r2SCAN run on lithium metaborate [Pna21] finished: shear modulus = 123.3 GPa, Young's modulus = 298 GPa
r2SCAN+rVV10 run on Br2HoO2Sc [Amm2] finished: shear modulus = 27.2 GPa, Young's modulus = 67.5 GPa
r2SCAN+rVV10 run on As2KRu2 [I4/mmm] finished: shear modulus = 25 GPa, Young's modulus = 64 GPa
r2SCAN run on BeNiSc [Cmcm] finished: shear modulus = 59 GPa, Young's modulus = 152 GPa
r2SCAN run on InMgNiPd [F-43m] finished: shear modulus = 35 GPa, Young's modulus = 95 GPa
r2SCAN run on BiRh2Sb [P21/m] finished: shear modulus = 48 GPa, Young's modulus = 128 GPa
PBE run on Al3GdO6 [P63/m] finished: shear modulus = 85.3 GPa, Young's modulus = 221 GPa
r2SCAN run on B6ScTaV [P-6m2], non-spin-polarized finished: shear modulus = 239 GPa, Young's modulus = 551 GPa
r2SCAN run on CoOsRe [Ama2] finished: shear modulus = 182 GPa, Young's modulus = 464 GPa
r2SCAN run on GeNi2Sr [P63/mmc] finished: shear modulus = 36 GPa, Young's modulus = 94 GPa
r2SCAN run on Be5ZnZr3 [Amm2] finished: shear modulus = 91.8 GPa, Young's modulus = 220 GPa
r2SCAN run on BIrNa [P63/mmc] finished: shear modulus = 34 GPa, Young's modulus = 90 GPa
r2SCAN run on Pd2PtRhZn4 [I4/mmm] finished: shear modulus = 65 GPa, Young's modulus = 175 GPa
r2SCAN run on BNi2Zn [Cmcm], non-spin-polarized finished: shear modulus = 57.6 GPa, Young's modulus = 155 GPa
r2SCAN run on Cr2O6Si [P42/mnm] finished: shear modulus = 148 GPa, Young's modulus = 376 GPa
r2SCAN run on FeCo2Be [Fm-3m] finished: shear modulus = 90 GPa, Young's modulus = 235 GPa
PBE run on InLaRh2 [Fm-3m] finished: shear modulus = 16.3 GPa, Young's modulus = 47 GPa
r2SCAN run on SrCaRh4B4 [F222] finished: shear modulus = 61 GPa, Young's modulus = 161 GPa
PBE run on B2HoOs [Pnma] finished: shear modulus = 130 GPa, Young's modulus = 324 GPa
PBE run on RhPt4Ga2Si [Pbam] finished: shear modulus = 38 GPa, Young's modulus = 106 GPa
r2SCAN run on MgN5Ti2V2 [Pm] finished: shear modulus = 203 GPa, Young's modulus = 492 GPa
r2SCAN run on Er2Te4O11 [C2/c] finished: shear modulus = 44 GPa, Young's modulus = 108 GPa
r2SCAN+rVV10 run on Ba(N3)Cl [P21/m] finished: shear modulus = 20 GPa, Young's modulus = 53 GPa
r2SCAN run on BEuH2Rh4 [Cmmm] finished: shear modulus = 55 GPa, Young's modulus = 146 GPa
r2SCAN run on Ti2VB6 [P6/mmm] finished: shear modulus = 260 GPa, Young's modulus = 591 GPa
PBE run on L21 GaPd2Sc finished: shear modulus = 32 GPa, Young's modulus = 88 GPa
r2SCAN run on CoPtV [Imm2], non-spin-polarized finished: shear modulus = 88 GPa, Young's modulus = 237 GPa
r2SCAN+rVV10 run on TlSbS2 [P-1] finished: shear modulus = 10 GPa, Young's modulus = 27 GPa
PBE run on D022 Ni3V finished: shear modulus = 102 GPa, Young's modulus = 264 GPa
r2SCAN run on AsCs2O6V [Pmc21] finished: shear modulus = 13.5 GPa, Young's modulus = 34 GPa
r2SCAN+U run on AlBeMnO4 [Pnma] finished: shear modulus = 109 GPa, Young's modulus = 279 GPa
r2SCAN+rVV10 run on lithium metaniobate [P21/m] finished: shear modulus = 56.9 GPa, Young's modulus = 145 GPa [experimental value: LiNbO3 (R3c): shear modulus = 68 GPa, Young's modulus = 170 GPa]